First-principles data

Compound & Space group & System & Functional & Remark & Result \\
\hline
Ge2 O7 Sr3(001) surface & #11 & - & r2SCAN+rVV10 & - & E$_{vac}$ − E$_{VBM}$ 3.25 eV \\
Cu2ZnSnTe3Se & P1 & (010) surface & r2SCAN+rVV10 & - & surface formation energy 0.52 J m-2 \\
LaGeBO5 & P31 & - & a fit to the RPA's screening (on r2SCAN's bands) & - & screening wave vector 1.42 Å⁻¹ \\
Zn3Ta2O8 & C2/c & - & r²SCAN & - & ρ 7.16 g/cm³; ΔE vs. competing phases -1 meV per atom; E$_{coh}$ 5.75 eV per atom \\
Be2 Fe1 Ti1 & #225 & - & r²SCAN & - & shear modulus 67 GPa; modulus of elasticity in tension 171 GPa \\
Ge1 La1 Sc1 & #139 & - & r²SCAN & - & E$_{f}$ -0.83 eV per atom \\
Fe1 Ga2 Mn1 & #225 & non-spin-polarized & r²SCAN & - & E$_{f}$ 0.33 eV per atom \\
Al3 Ni1 Zr2(12$\bar{3}$2) surface & #166 & - & r²SCAN & - & electron work function 3.90 eV \\
Rb2SiS3 & C2/m & (11-1) surface & r²SCAN & about 0.8 eV more on a face of like energy & electron affinity (semilocal DFT) 1.30 eV; E$_{vac}$ − E$_{VBM}$ (semilocal DFT) 4.56 eV \\
As1 S2 Y3 & #71 & - & r²SCAN & - & shear modulus 56 GPa; modulus of elasticity in tension 140 GPa \\
C3 Ta1 Zr2 & #139 & O at infinite dilution & r²SCAN & - & enthalpy of solution of O substituting for C -4.94 eV; enthalpy of solution of O substituting for C at the solubility limit 0.34 eV; volume change per O atom substituting for C -0.9 Å^3 \\
N2 Zr3 & #167 & - & r²SCAN & - & DFT-r2SCAN adsorption energy of atomic hydrogen -1.16 eV \\
Pd5CuAs & P4/mmm & - & r²SCAN & - & total magnetic moment per atom 0.00 μB per atom \\
Hf2Be2Tl & P4/mbm & (201) surface & r²SCAN & - & surface formation energy 1.97 J m-2 \\
Bi1 In3 Te2 & #139 & interstitial lithium & r2SCAN+rVV10 & - & binding energy (BE) of one additional Li atom 0.64 eV; single-Li insertion potential 0.64 V; effective volume of one added lithium atom 16.8 Å^3; change in total cell magnetisation on addition of one lithium atom 0.00 μ_B \\
Sr$_{2}$Ga$_{2}$F$_{10}$·H$_{2}$O & #64 & - & r²SCAN & - & ε$_{∞}$ (r2SCAN) 2.21 \\